First-principles data

rhombohedral ordered CdS0.6Te0.4 (11-20) [R3m], 4.3 Å slab / hybrid DFT (HSE06) / conduction band minimum below the vacuum level 3.3 eV
monoclinic Pb4Cd3TeS2Se4 [Cm] / DFT (r2SCAN) / directional harmonic mean hole mass ⟨1/mh*⟩⁻¹ 0.310 m0